First-principles data

At the optB88-vdW//rev-vdW-DF2 level, the Langmuir–Hinshelwood step Al(CH3)2* + RuCl4* → Al(CH3)2Cl* + RuCl3* on Ru(0001) (remark: the same calculation in rev-vdW-DF2 missed its lab check; only an estimate, as no saddle converged) shows an activation barrier from the separately adsorbed reactants of 0.47 eV. At the r²SCAN+rVV10//rev-vdW-DF2 level, the Langmuir–Hinshelwood step RhCl(CO)2* + BH2* → Rh(CO)2* + BH2Cl* on Rh(211) (remark: the same calculation in rev-vdW-DF2 missed its lab check; the slab's lower magnetic state isn't used) shows an activation barrier from the separately adsorbed reactants of 0.99 eV. At the RPBE//rev-vdW-DF2 level, the elementary step Mo(C2H5)I3* + H* → MoI3* + C2H6* on Mo(110) (remark: further bonds break past the saddle) shows an activation barrier from the separately adsorbed reactants of 0.77 eV. According to RPBE//rev-vdW-DF2, the reaction CH2CH(O)CHC* + O* → CHCH(O)CHC* + OH* on Ir(111) (remark: a much lower path may exist) has an activation barrier from the separately adsorbed reactants of 1.48 eV.